Computed values

crystal & symmetry & functional & remark & ΔE$_f$ [eV per atom] \\
\hline
Zr$_4$NiIrGe$_2$Si$_2$ & #8 & BEEF-vdW & doubtful: it includes the strain energy of another functional's geometry & -0.88 \\
Cu$_3$Nb$_2$S$_8$ & #164 & rVV10 & - & -0.53 \\